Calculated properties

hybrid DFT (HSE06) gives a Ni2AgSn4(10-11) slab [R-3m, rhombohedral] (10.9 Å film) (remark: doubtful: it includes the strain energy of another functional's geometry) a specific surface energy of 0.8 J/m2.

DFT (PBEsol) predicts that an Y5Cu4Ga(110) slab [P4/mmm, tetragonal] (9.7 Å film) has a specific surface energy of 1.2 J/m2.

DFT (LDA) predicts that the (110) surface plane of YB6 (yttrium hexaboride) [Pm-3m, cubic] (11.5 Å film) (remark: doubtful: it includes the strain energy of another functional's geometry) has a specific surface energy of 3.2 J/m2.

DFT (r2SCAN) gives a BeSnSb2(110) slab [I-42d, tetragonal] (14.9 Å film) a specific surface energy of 0.7 J/m2.

optB86b-vdW predicts that a NbInS2(11-20) slab [P-6m2, hexagonal] (9.8 Å film) (remark: doubtful: it includes the strain energy of another functional's geometry) has a specific surface energy of 1.3 J/m2.

r2SCAN+rVV10 gives a Hg2Zn3Se3Te2(11-20) slab [R3m, rhombohedral] (8.5 Å film) (remark: doubtful: it includes the strain energy of another functional's geometry) a specific surface energy of 0.3 J/m2.

hybrid DFT (HSE06) gives a LaIrSbO6(11-20) slab [P312, trigonal] (10.6 Å film) (remark: doubtful: it includes the strain energy of another functional's geometry) a specific surface energy of 1.3 J/m2.

DFT (PBEsol) gives the (100) surface of Ba4SbTe2Cl [I4/mmm] (3.4 Å film) a specific surface energy of 0.4 J/m2.

DFT (r2SCAN) gives a Pd4BiAs3(010) slab [Imm2, orthorhombic] (18.0 Å film) a specific surface energy of 1.0 J/m2.

PET-OMat-S (machine-learned potential) gives a FeCoPd2(100) slab [I4/mmm, tetragonal] (5.6 Å film) a specific surface energy of 1.9 J/m2.

DFT (PBEsol) gives a Co3Si(311) slab [Pm-3m, cubic] (10.4 Å film) a specific surface energy of 2.7 J/m2.

hybrid DFT (HSE06) gives a Ga6P5As(10-10) slab [P31m, trigonal] (11.6 Å film) a specific surface energy of 0.7 J/m2.

HSE12 gives a CaPt2AlSi(100) slab [P4/nmm, tetragonal] (8.3 Å film) (remark: doubtful: it includes the strain energy of another functional's geometry) a specific surface energy of 1.1 J/m2.

DFT (PBEsol) predicts that an Ag3ZnIn8(111) slab [Pm-3m, cubic] (7.5 Å film) has a specific surface energy of 0.6 J/m2.

EAM (force field) predicts that the (100) surface of TaW5 [C2/m] (19.0 Å film) has a specific surface energy of 2.9 J/m2.

DFT (LDA) gives the (110) surface of Zr4Al [I4/m] (19.8 Å film) (remark: doubtful: it includes the strain energy of another functional's geometry) a specific surface energy of 2.3 J/m2.

DFT (r2SCAN) gives a hcp elemental barium(0001) slab (7.1 Å film) a specific surface energy of 0.3 J/m2.

PET-OMAD-S (machine-learned potential) predicts that a Sc2Zn(100) slab [Pnma, orthorhombic] (9.2 Å film) has a specific surface energy of 1.4 J/m2.

DFT (LDA) predicts that a Cd2ZnSe3(010) slab [Imm2, orthorhombic] (6.3 Å film) (remark: doubtful: it includes the strain energy of another functional's geometry) has a specific surface energy of 0.5 J/m2.

r2SCAN+SOC gives an YZnSn2(100) slab [P4/nmm, tetragonal] (4.3 Å film) (remark: doubtful: it includes the strain energy of another functional's geometry) a specific surface energy of 0.9 J/m2.

hybrid DFT (HSE06) gives a Cu3In(100) slab [I4/mmm, tetragonal] (5.7 Å film) (remark: doubtful: it includes the strain energy of another functional's geometry) a specific surface energy of 1.2 J/m2.

DFT (LDA) predicts that a NiCu4Al5(101) slab [P4/mmm, tetragonal] (11.6 Å film) (remark: doubtful: it includes the strain energy of another functional's geometry) has a specific surface energy of 1.7 J/m2.

DFT (PBEsol) gives the (100) surface plane of In2S3 (diindium trisulfide) [P21/m, monoclinic] (12.4 Å film) (remark: doubtful: the cells may differ in a second way, such as a distortion that only some of them made, so their differences needn't come from the stated change) a specific surface energy of 0.4 J/m2.

DFT (PBEsol) gives a WNi3Zn2(110) slab [P4/mmm, tetragonal] (3.8 Å film) a specific surface energy of 2.3 J/m2.

hybrid DFT (HSE06) gives a chalcopyrite Ga2AsSb(110) slab (4.2 Å film) a specific surface energy of 0.5 J/m2.

rev-vdW-DF2 predicts that a MoRuGe(11-20) slab [P-6m2, hexagonal] (4.2 Å film) (remark: doubtful: it includes the strain energy of another functional's geometry) has a specific surface energy of 2.2 J/m2.

r2SCAN+rVV10 predicts that the (010) surface of Sc2Ga3AlN6 [Cmmm] (12.8 Å film) (remark: doubtful: it includes the strain energy of another functional's geometry) has a specific surface energy of 1.2 J/m2.

DFT (PBEsol) gives a RuRh3(110) slab [P4/mmm, tetragonal] (3.8 Å film) a specific surface energy of 3.0 J/m2.

r2SCAN+SOC predicts that an AuCu5(100) slab [Cmmm, orthorhombic] (7.3 Å film) has a specific surface energy of 1.6 J/m2.

SevenNet-0 (machine-learned potential) gives a ScZr3Cu4(110) slab [P4/mmm, tetragonal] (11.3 Å film) a specific surface energy of 1.3 J/m2.

hybrid DFT (HSE06) gives the (100) surface plane of Bi2O2S (bismuth oxysulphide) [Pnnm, orthorhombic] (5.7 Å film) a specific surface energy of 0.5 J/m2.

DFT (r2SCAN) gives a TaNb2VN4(11-20) slab [P3m1, trigonal] (5.8 Å film) a specific surface energy of 3.0 J/m2.